{"formula": "pristine AlN(10-10)", "case": "surface N atom (bonded to N and 4 Al; 0.9 Å below the adsorbate-free surface's top heavy atom) beside reacted F2 (split into 2 × F (on Al)), coverage 1.08 per nm²", "xc": "r²SCAN on r²SCAN+rVV10 geometries", "remark": "other products may be lower", "ground-state q_Bader(N) [e]": -1.86, "net Bader charge of the core-ionized nitrogen atom, core-hole charge included [e]": -1.45}